Calculated properties

[GW (G0W0@PBE)] gallium(III) nitride: calculated band gap = 2.62 eV [expt.: band gap 3.4 eV (hexagonal)]
[PBEsol] ZnIn2S4 [C2]: calculated band gap = 1.52 eV [expt.: ZnIn2S4 (layered): band gap 2.96 eV (77 K, E perpendicular to c, reflectivity)]
[HSE06@PBE] Si9Ge3N16 [P1], -1% biaxial strain in the (100) plane: calculated band gap = 5.48 eV
[HSEsol] SeTa2Te3, two-dimensional (2D) nanosheet: calculated band gap = 0.00 eV
[PBE] hexagonal LiMg2 [P63/mmc], uniaxial strain ε = +1% along [0001]: calculated band gap = 0.00 eV
[r2SCAN] orthorhombic Mo3TaW4 [Cmmm], uniaxial strain ε = -1% along [010]: calculated band gap = 0.00 eV
[PBE0] cubic germanium monotelluride (remark: doubtful: the step to a band edge, which was taken from another method's bands, may not hold here): calculated band gap = 0.85 eV [expt.: GeTe (amorphous): optical gap 0.7 eV (298 K, Tauc gap)]
[HSE06@PBE] monoclinic ClNaO3 [P21/m]: calculated band gap = 6.84 eV
[HSE06@PBE] rhombohedral cesium germanium tribromide [R3m]: calculated band gap = 0.94 eV
[PBE] monoclinic Hf2Se4Te2Zr [C2/m], +4.5% equibiaxial strain in (100): calculated band gap = 0.00 eV
[PBE0@PBE] tetragonal CaO2Zn [P-4m2], +1.5% equibiaxial strain in (001): calculated band gap = 3.28 eV
[HSE06@PBE] rock-salt lithium chloride [Fm-3m], uniaxial ε_[001] = +1.6%, ε⊥ = 0: calculated band gap = 7.75 eV [expt.: unstrained LiCl (NaCl structure, Fm-3m): band gap 9.4 eV]
[HSE06@PBE] rhombohedral Al2LaO6Y [R32], under +3.6% shear between [1-100] and [0001]: calculated band gap = 5.89 eV
[PBEsol] trigonal NPbSbSn [P3m1], same cell size and shape as PbZrNSb: calculated band gap = 0.00 eV
[HSE06] trigonal HfO6TiZr [P3m1]: calculated band gap = 3.34 eV
[HSE06@PBE] tetragonal stannic oxide [I4/mmm]: calculated band gap = 3.61 eV [expt.: SnO2 (rutile, P42/mnm): band gap 3.5 eV]
[r2SCAN] monoclinic FeH2InO4 [Pm] (remark: not the ground state): calculated band gap = 1.43 eV
[PBE] rutile titania [P42/mnm], uniaxial strain ε = +1% along [001]: calculated band gap = 1.79 eV [expt.: unstrained TiO2 (rutile, P42/mnm): band gap 3.05 eV (crystalline)]
[HSE06@PBE] orthorhombic tantala [Pmmn]: calculated band gap = 4.00 eV [expt.: Ta2O5 (phase not stated): band gap 4.0 eV]
[PBE+U] Cs2CuInCl6 [Fm-3m]: calculated band gap = 0.49 eV
[BLYP] monoclinic Ge5N8Si [Pm], -0.75% equibiaxial strain in (010): calculated band gap = 2.80 eV
[r2SCAN] Al4P2AsSb [Pmm2], +0.5% uniaxial strain along [100]: calculated band gap = 0.93 eV
[HSE06@PBE] monoclinic GeIn2O7Si [Cm], +1.6% equibiaxial strain in (001): calculated band gap = 4.11 eV
[rVV10] tetragonal BCd3N3 [P4/mmm]: calculated band gap = 0.00 eV
[WC] Mg2PtPb [P63/mmc], at 1 GPa: calculated band gap = 0.00 eV
[HSE06@PBE] trigonal AlInN2 [P3m1]: calculated band gap = 1.78 eV [expt.: Al0.5In0.5N (alloy, wurtzite, P63mc): optical gap 2.56 eV (film, sputtered on sapphire, degenerate n-type 10^20-10^21 cm-3, Burstein-Moss shifted)]
[r2SCAN] rutile nickel(II) fluoride [P42/mnm], +2% equibiaxial strain in (001) (remark: doubtful): calculated band gap = 0.00 eV [expt.: unstrained NiF2 (P42/mnm): band gap 9.0 eV]
[r2SCAN] cubic Al3Au [Pm-3m]: calculated band gap = 0.00 eV
[PBE+D3] rhombohedral MgTe5Zn4 [R3m]: calculated band gap = 1.28 eV
[r2SCAN] orthorhombic Ag4HfNbSc2 [Pmm2]: calculated band gap = 0.00 eV
[PBEsol] AlInGa2O6 [P-3m1], +0.75% biaxial strain in the (10-10) plane: calculated band gap = 1.83 eV
[HSE06@PBE] monoclinic In2SeTe [Cm], uniaxial strain ε = -1.6% along [100]: calculated band gap = 0.82 eV